tetragonal Ni₄Mg₆Li₂₉ (I4/mmm) by r²SCAN (remark: the magnetic order is undecided) → net magnetization 0.0 μB/atom
rhombohedral MnMg₂GeO₆ (R3) by r2SCAN+U → net magnetization 0.3 μB/atom
orthorhombic MoGeSi (Pnma) by LDA → net magnetization 0.0 μB/atom
monoclinic CdMg₃Na₄H₁₂ (P2₁/c) by r²SCAN → net magnetization 0.0 μB/atom
V3WRe5Al (P4mm) by r²SCAN → net magnetization 0.0 μB/atom
tetragonal TiCo₁₆Zn₁₅S₃₂ (P-4) by r²SCAN → net magnetization 0.0 μB/atom
orthorhombic SnHfS₃ (Pnma) by r²SCAN → net magnetization 0.0 μB/atom
tetragonal Al₆Co₈Sr₂LiSi₂ (P4/mmm) by r²SCAN → net magnetization 0.0 μB/atom
BaGeN2 (Cmce) by r2SCAN+rVV10 → net magnetization 0.0 μB/atom
eskolaite (Cr₂O₃) by HSE06 → net magnetization 0.0 μB/atom
cubic RhFe₃Zn₂O₈ (P4₃32) by r2SCAN+U (remark: the magnetic order is undecided) → net magnetization 1.1 μB/atom
MoPoTe (P63mc) by optB86b-vdW → net magnetization 0.0 μB/atom
orthorhombic Pt₂GeSi (Pmn2₁) by r²SCAN → net magnetization 0.0 μB/atom
rhombohedral BiTlS₂ (R-3m) by r²SCAN → net magnetization 0.0 μB/atom
orthorhombic CuPb₄Cs₃F₁₂ (Immm) by HSE06 → net magnetization 0.0 μB/atom
AgTe (F-43m) by r²SCAN → net magnetization 0.0 μB/atom